Within HSE06+D3(BJ), Ge substituting for As in Hg3As2Cl2 (P-1) (1 in 10) is found to have a calculated energy separation between the highest filled and lowest empty states of 0.000 eV. Within mBEEF, Bi substituting for Te (next to 4 Hg) in Hg4Zn2Se3Te3 (Pm) (1 in 6) (remark: doubtful: the moment doesn't fit the electron count, so bands are partly filled on this k-mesh) is found to have a calculated energy separation between the highest filled and lowest empty states of 0.000 eV. Within HSE06, a Pd dopant on a Si site (Pd$_{\mathrm{Si}}$) in B20 RuSi (25% Pd doping) is found to have a calculated energy separation between the highest filled and lowest empty states of 0.000 eV. Within HSE12, a Cs atom occupying a K lattice site (Cs_K) in Cl₄F₂K₂Ru (C2/m, monoclinic) (1 in 8) is found to have a calculated energy separation between the highest filled and lowest empty states of 2.861 eV, a total magnetic moment per cell of 8 Bohr magnetons and a highest spin moment of any atom of 1.374 Bohr magnetons. A N dopant on an O site (N$_{\mathrm{O}}$) (site 3 of 3) in Y$_{2}$V$_{2}$O$_{7}$ (yttrium vanadium oxide) (C2/m) (1-in-21 replacement) was studied in HSE06, where its calculated energy separation between the highest filled and lowest empty states equals 1.411 eV, its total magnetic moment per cell equals 5 Bohr magnetons and its highest spin moment of any atom equals 1.147 Bohr magnetons. A neutral vacant Si site (Va$_{\mathrm{Si}}$) (site 1 of 2) in Sn$_{3}$Si$_{4}$Ge$_{7}$ (R3) (calculated in a cell of 28 atoms) was studied in r2SCAN, where its calculated energy separation between the highest filled and lowest empty states equals 0.000 eV. A Sb dopant on a Po site (Sb$_{\mathrm{Po}}$) in PoO$_{2}$ (Fm-3m) (1-in-16 replacement) was studied in r2SCAN0, where its calculated energy separation between the highest filled and lowest empty states equals 1.938 eV, its total magnetic moment per cell equals 1 Bohr magnetons and its highest spin moment of any atom equals 0.261 Bohr magnetons. Within HSE06, a Ba dopant on a Ti site (Ba$_{\mathrm{Ti}}$) in ilmenite NiTiO$_{3}$ (1-in-8 replacement) (remark: not the ground state) is found to have a calculated energy separation between the highest filled and lowest empty states of 1.686 eV, a total magnetic moment per cell of 14 Bohr magnetons and a highest spin moment of any atom of 1.741 Bohr magnetons. Sb substituting for Sn (site 2 of 5) in SiSn (R3m) (6.67% Sb) was studied in PBEsol, where its calculated energy separation between the highest filled and lowest empty states equals 0.000 eV. In$_{4}$GaAs$_{3}$Sb$_{2}$ (Cm) was studied in HSEsol, where its calculated energy separation between the highest filled and lowest empty states equals 0.000 eV. A Zn dopant on a Mo site (Zn$_{\mathrm{Mo}}$) in wolframite-type MgMoO$_{4}$ (P2/c) (1-in-4 replacement) was studied in DD-RSH-CAM, where its calculated energy separation between the highest filled and lowest empty states equals 3.089 eV, its total magnetic moment per cell equals 4 Bohr magnetons and its highest spin moment of any atom equals 0.911 Bohr magnetons. Within PBEsol, a Cd dopant on an In site (Cd$_{\mathrm{In}}$) (next to 4 Sb) in In$_{2}$Al$_{2}$AsSb$_{3}$ (Pm) (1-in-8 replacement) is found to have a calculated energy separation between the highest filled and lowest empty states of 0.000 eV. Within B3PW91, Pb substituting for In (site 1 of 2) in In2GaAl3P6 (P3m1) (1 in 6) is found to have a calculated energy separation between the highest filled and lowest empty states of 0.000 eV. A neutral vacant Ga site (Va$_{\mathrm{Ga}}$) (site 1 of 4) in InGa$_{2}$AsSb$_{2}$ (Pm) (calculated in a cell of 24 atoms) was studied in AM05, where its calculated energy separation between the highest filled and lowest empty states equals 0.000 eV. Within HSE06, a Br dopant on a Te site (Br$_{\mathrm{Te}}$) (site 6 of 7) in CdHg$_{6}$Te$_{7}$ (cadmium mercury telluride) (Cm) (1-in-21 replacement) is found to have a calculated energy separation between the highest filled and lowest empty states of 0.000 eV. Within LDA, a substitutional Ti impurity at the I site in CsIO₃ (caesium iodate) (#31) (1 in 6) is found to have a calculated energy separation between the highest filled and lowest empty states of 0.755 eV. A Ge dopant on a Sb site (Ge$_{\mathrm{Sb}}$) (5-fold site) in a sheet of InSb$_{2}$S$_{4}$F (1-in-8 replacement) was studied in PBEsol, where its calculated energy separation between the highest filled and lowest empty states equals 0.196 eV. Within GFN1-xTB (tight binding), 4H-Ge is found to have a calculated energy separation between the highest filled and lowest empty states of 0.000 eV. Within LC-ωPBE, a Sr dopant on a Zr site (Sr$_{\mathrm{Zr}}$) in orthorhombic CaZrO$_{3}$ (1-in-8 replacement) is found to have a calculated energy separation between the highest filled and lowest empty states of 7.768 eV, a total magnetic moment per cell of 2 Bohr magnetons and a highest spin moment of any atom of 0.824 Bohr magnetons. Within rev-vdW-DF2, an Al dopant on a Sn site (Al$_{\mathrm{Sn}}$) (site 1 of 2) in ZrSnS$_{3}$Se (P3m1) (1-in-6 replacement) is found to have a calculated energy separation between the highest filled and lowest empty states of 0.000 eV. Within r2SCAN+rVV10, Ge substituting for In (next to 2 P and 2 Te) in AgIn3P2Te2 (P-4m2) (1 in 12) is found to have a calculated energy separation between the highest filled and lowest empty states of 0.000 eV. Within TASK, an I dopant on a Se site (I$_{\mathrm{Se}}$) (site 3 of 5) in HfSn$_{4}$Se$_{10}$ (hafnium tin selenide) (P-3m1) (1-in-30 replacement) is found to have a calculated energy separation between the highest filled and lowest empty states of 0.000 eV. Within DD-RSH-CAM, a Te dopant on a Br site (Te$_{\mathrm{Br}}$) in C$_{2}$NH$_{8}$Br (P2$_{1}$/m) (1-in-4 replacement) is found to have a calculated energy separation between the highest filled and lowest empty states of 3.267 eV, a total magnetic moment per cell of 1 Bohr magnetons and a highest spin moment of any atom of 0.604 Bohr magnetons. Within PBEsol, a Sn dopant on a Pb site (Sn$_{\mathrm{Pb}}$) (site 3 of 4) in Pb$_{8}$S$_{6}$SeTe (P2/m) (1-in-16 replacement) is found to have a calculated energy separation between the highest filled and lowest empty states of 0.025 eV.